V3B2 (P4/mbm): calculated and measured properties

### Band gap
| source | value | notes |
|---|---|---|
| lab | 0 eV | metallic, no gap |
| GGA-PBE | 0.00 eV | calculated |
| vdW-DF3-opt2 | 0.00 eV | calculated |
| TPSS | 0.00 eV | calculated |
| M06-SX | 0.00 eV | calculated |
| WC | 0.00 eV | calculated |
| optB86b-vdW | 0.00 eV | calculated |
| SOGGA | 0.00 eV | calculated |
| AM05 | 0.00 eV | calculated |
| HSE06 | 0.00 eV | calculated |
| BEEF-vdW | 0.00 eV | calculated |
| BLYP | 0.00 eV | calculated |
| LDA | 0.00 eV | calculated |
| r²SCAN | 0.00 eV | calculated |
| GGA-PBEsol | 0.00 eV | calculated |

### Lattice constant a
| source | value | notes |
|---|---|---|
| lab | 5.745 Å | D5a, tetragonal |
| lab | 5.746 Å | - |
| lab | 5.76 Å | D5a |
| r²SCAN | 5.706 Å | calculated |
| GGA-PBE | 5.722 Å | calculated |
| GGA-PBEsol | 5.676 Å | calculated |

### Density
| source | value | notes |
|---|---|---|
| lab | 5.6 g/cm³ | U3Si2 type |
| lab | 5.75 g/cm³ | tetragonal, theoretical (X-ray) density |
| lab | 5.83 g/cm³ | X-ray |
| r²SCAN | 5.93 g/cm³ | calculated |
| LDA | 6.18 g/cm³ | calculated |
| GGA-PBE | 5.86 g/cm³ | calculated |
| GGA-PBEsol | 6.02 g/cm³ | calculated |